UHf4N5 in #166 by r2SCAN meta-GGA → crystal density 13.94 g/cm³, energy above the convex hull of competing phases 14 meV atom⁻¹, cohesive energy of the solid 7.34 eV atom⁻¹, density of states at the Fermi level 0.35 per eV per atom
BaAu2O4 in I41/a by DFT (PBE) → crystal density 8.92 g/cm³, energy above the convex hull of competing phases -217 meV atom⁻¹, cohesive energy of the solid 4.01 eV atom⁻¹